Calculations on OsSbTe (P2_1/c, no. 14) with HSE06 with spin-orbit coupling where it matters, at 300 K yield a HSE06 hole DOS mass of 1.81 m_e.
Calculations on a CaGdO2(10-14) slab (R-3m, no. 166) with r²SCAN+rVV10 yield a vacuum work function of 3.14 eV.
Calculations on Mg8Sn7GeAs16 (I-4, no. 82) with HSEsol yield a net spin moment of 0.00 μB per atom.
Calculations on Sr7Mg16RhP16 (Cm, no. 8) with PBEsol yield a mean atomic volume of 22.5 Å3/atom.